DFT results

Within r2SCAN, SrPd4GaSn2 (space group R-3m) is found to have a resistivity times mean free path along worst axis of 24.9 ×10⁻¹⁶ Ω m².
IrRu (space group Pmmn) was studied in r2SCAN, where its resistivity times mean free path along worst axis equals 5.76 ×10⁻¹⁶ Ω m².
Within r2SCAN, Y7Co2Se2 (space group Imm2) is found to have a resistivity times mean free path along worst axis of 212 ×10⁻¹⁶ Ω m².
Ge2MgRu (space group Cmcm) was studied in r2SCAN, where its resistivity times mean free path along worst axis equals 39.9 ×10⁻¹⁶ Ω m².
CrFeP2 (space group Pmn21) was studied in r2SCAN, where its resistivity times mean free path along worst axis equals 45.9 ×10⁻¹⁶ Ω m² and its spin polarisation of current equals 33 %.
Within r2SCAN, AlPd4Zn5 (space group C2/m) is found to have a resistivity times mean free path along worst axis of 13.7 ×10⁻¹⁶ Ω m².
Within r2SCAN, Cu6Ga4La (space group P-6m2) is found to have a resistivity times mean free path along worst axis of 16.8 ×10⁻¹⁶ Ω m².
In7Ir2Y (space group I4/mmm) was studied in r2SCAN, where its resistivity times mean free path along worst axis equals 16.9 ×10⁻¹⁶ Ω m².